WC run on Pt2Ge in P31m finished: D(E) averaged from about 0.4 eV below to about 0.4 eV above EF = 0.228 states/eV per atom
WC run on Pd in Fm-3m (remark: doubtful) finished: D(E) averaged from about 0.4 eV below to about 0.4 eV above EF = 1.679 states/eV per atom